Simulation summary

Calculations on ZrOSe in P4/nmm with r2SCAN meta-GGA yield a density of 5.81 g cm⁻³ and an energy of cohesion of 6.32 eV atom⁻¹.
Calculations on silicon (dopant: gallium, concentration: 10^19.85 atoms/cm³, growth temperature: 1200 °C) with HSE (25% exact exchange in Si, 33% in Ge) yield an E_A − E_V of 0.0513 eV.
Calculations on LiBeAs in P4/nmm with HSE06 hybrid DFT yield a computed E_g (direct) of 1.92 eV.
Calculations on PrPt6B2 in P6/mmm with r2SCAN meta-GGA (remark: 4f moments left out) yield a net magnetization of 0.0 μB per atom.
Calculations on YTiO3Br in C2/m with HSE06 hybrid DFT yield a computed band gap E_g of 4.4 eV.
Calculations on MgIn2Se4 in Imma with HSE06+D3 yield a ΔH_f of -0.9 eV atom⁻¹.
Calculations on ZrBrCl in P-3m1 with an optimally tuned hybrid (PBE-based) yield a tuned percentage of short-range HF exchange of 7.9 % and a WF spread Ω for the orbital used to tune the hybrid of 6.71 Å².
With r2SCAN+rVV10, we obtain for SrScSb in P4/nmm a density of 4.72 g cm⁻³, an energy of cohesion of 3.94 eV atom⁻¹ and a density of states at the Fermi level of 0.618 per eV per atom.
With r2SCAN meta-GGA, we obtain for Rh2PbSi in Pmmn a ΔH_f of -0.6 eV atom⁻¹.
Calculations on GaSb with 12% AlSb, doped with 10^18.85 cm⁻³ Zn, grown at 550 °C with anion share 0 with our DFT code (r2SCAN) yield a log10 of the hole concentration in cm⁻³ of 19.26, an E_A − E_V of 0.0134 eV, a solid solubility as log10(atoms/cm³) of 20.22 and a supersaturation Δμ of -0.446 eV.
Calculations on a Σ5(310) Ir boundary containing Y solute with DFT (PBE) yield a specific grain-boundary energy of -0.505 J/m^2, a solute segregation energy of -3.12 eV per solute, a segregation energy of the most weakly bound solute of -3.12 eV and a grain boundary excess volume per unit area of 1.19 Å.
Calculations on the RbSrPd4 (110) surface in F-43m with DFT-LDA yield an electron work function of 3.2 eV.
With DFT (PBE), we obtain for BaNiSn3 in I4mm a density of 7.00 g cm⁻³, an energy above the convex hull of competing phases of -24 meV atom⁻¹, an energy of cohesion of 3.71 eV atom⁻¹ and a density of states at the Fermi level of 0.41 per eV per atom.
With r2SCAN meta-GGA, we obtain for bismuth orthotantalate (BiTaO4) in P-1 a r2SCAN electronic dielectric constant of 5.57.
With r2SCAN meta-GGA, we obtain for ZrTaC2 in R-3m a net magnetization of 0.0 μB per atom.
Calculations on NaMgScBr6 in Fdd2 with r2SCAN+rVV10 yield a net magnetization of 0.0 μB per atom.
With VASP (PBEsol with hybrid band edges), we obtain for MoS2:P (15% WS2, [P] = 10^17.85 cm⁻³, growth temperature 650 °C, anion share 0.62) a log10 of the hole concentration in cm⁻³ of 16.37, a solid solubility as log10(atoms/cm³) of 17.02 and a supersaturation Δμ of 0.262 eV.
With DFT (PBEsol), we obtain for ZrSn3O8 in P2 a computed E_g (direct) of 2.43 eV.
Calculations on LiBa4Cu3O6 in Im-3m with r2SCAN meta-GGA yield a density of 5.57 g cm⁻³ and an energy of cohesion of 4.74 eV atom⁻¹.
With r2SCAN meta-GGA, we obtain for Na3Mg2Al2F13 in Cm a ΔH_f of -3.6 eV atom⁻¹.
Calculations on the B2 ScRh (111) surface with DFT (PBE) yield an electron work function of 3.6 eV.
Calculations on Ca3H2F4 in P-3m1 with r2SCAN+rVV10 yield an average volume per atom of 13 Å^3/atom.
Calculations on Cs2AgRhCl6 in Fm-3m with r2SCAN+rVV10 yield a density of 4.45 g cm⁻³, an energy above the convex hull of competing phases of -14 meV atom⁻¹ and an energy of cohesion of 3.36 eV atom⁻¹.
With r2SCAN meta-GGA, we obtain for Bi2ScO4Br in P4/mmm an average volume per atom of 16 Å^3/atom.